DFT results

formula & space group & system & functional & result \\
\hline
BaScP & P4/nmm & neutral Sc vacancy, 24-atom cell & r2SCAN & electronic density of states near the Fermi level (within about 0.4 eV) 0.877 states/eV per atom \\
tetragonal La₂BiTe & I4₁/amd, No. 141 & neutral lanthanum self-interstitial (Laᵢ), 32-site supercell & HSE06 & electronic density of states near the Fermi level (within about 0.4 eV) 0.467 states/eV per atom \\
tetragonal La₂Zn₇Ga & P4̄m2, No. 115 & neutral zinc vacancy (V_Zn) (site 2 of 5), 30-site supercell & PBEsol & electronic density of states near the Fermi level (within about 0.4 eV) 0.604 states/eV per atom \\
Ni4CuAl3 & P4/mmm & - & r2SCAN & electronic density of states near the Fermi level (within about 0.4 eV) 0.465 states/eV per atom \\
trigonal SnGe₅Si₂ & P3m1, No. 156 & - & PBEsol & electronic density of states near the Fermi level (within about 0.4 eV) 0.135 states/eV per atom \\
cubic Co₇Pt & Fm3̄m, No. 225 & - & r2SCAN & electronic density of states near the Fermi level (within about 0.4 eV) 0.863 states/eV per atom; spin polarisation near the Fermi level -70.92 %; largest on-site spin moment 1.982 Bohr magnetons; alloy formation energy referenced to the Fm3̄m phases of cobalt and platinum -11.37 meV/atom \\
HfCoIn5 & P4/mmm & - & rev-vdW-DF2 & electronic density of states near the Fermi level (within about 0.4 eV) 0.486 states/eV per atom \\
tetragonal Rh₂AgSe₄ & I4₁/amd, No. 141 & neutral silver antisite on the rhodium site (Ag_Rh), 28-site supercell & HSE12 & electronic density of states near the Fermi level (within about 0.4 eV) 0.354 states/eV per atom \\
Y2Cu3Ga2 & C2/m & - & PBEsol & electronic density of states near the Fermi level (within about 0.4 eV) 0.536 states/eV per atom; arithmetic mean of the Voigt and Reuss shear moduli 42.44 GPa; Hill Young's modulus E_H 110.8 GPa; ν_VRH 0.305; polycrystalline longitudinal sound velocity 4.662 km/s; aggregate shear-wave velocity V_S 2.469 km/s \\
rhombohedral LaPdGaAl & R3m, No. 160 & - & HSE06 & electronic density of states near the Fermi level (within about 0.4 eV) 0.516 states/eV per atom \\
tetragonal MgRu₂Ge₂ & I4/mmm, No. 139 & osmium substitutional on ruthenium (Os_Ru), 1 out of 10 & r2SCAN+rVV10 & electronic density of states near the Fermi level (within about 0.4 eV) 0.344 states/eV per atom \\
rhombohedral Pd₂AuSn₄ & R3̄m, No. 166 & - & HSE06 & electronic density of states near the Fermi level (within about 0.4 eV) 0.304 states/eV per atom \\